Calculated properties

PBE0-D3(BJ)/SMD//B3LYP-D4 predicts that the reaction Si(NH2)3(OSiH3) + H2O2 → Si(NH2)3(OOH) + SiH3(OH) in aqueous solution (undissociated species, c = 1 mol/L, pure H2O as implicit solvent only) (remark: checked against only a few measurements) has a ΔrG(25 °C) of 22.3 kJ mol⁻¹.
DLPNO-CCSD(T)/CBS//B3LYP-D4 plus ωB97M-V/SMD solvation gives the aqueous reaction SiH(CH3)2(OSiH3) + HF → SiHF(CH3)2 + SiH3(OH) (undissociated molecules at 1 mol/L in pure water, no explicit solvent) (remark: checked against only a few measurements; the continuum hydrates HF too weakly) a ΔrG(25 °C) of -30.9 kJ mol⁻¹.
LC-ωPBE-D3(BJ)/SMD//B3LYP-D4 gives the aqueous reaction S(O)2(OH)(OOH) + H16OSi10 (SMILES O[SiH]1[SiH]2[SiH2][SiH]3[SiH2][SiH]([SiH2]2)[SiH2][SiH]1[SiH2]3) → H2SO4 + H16O2Si10 (SMILES O[SiH]1O[SiH]2[SiH2][SiH]3[SiH2][SiH]([SiH2]2)[SiH2][SiH]1[SiH2]3) (undissociated species, c = 1 mol/L, pure H2O as implicit solvent only) (remark: checked against only a few measurements) a ΔrG(25 °C) of -513.2 kJ mol⁻¹.
PBE0-D3(BJ)/SMD//B3LYP-D4 predicts that the reaction HF + Sn(OH)(OSnOH) → SnF(OH) + Sn(OH)2 in aqueous solution (undissociated species, c = 1 mol/L, pure H2O as implicit solvent only) (remark: checked against only a few measurements; the continuum hydrates HF too weakly) has a ΔrG(25 °C) of -52.0 kJ mol⁻¹.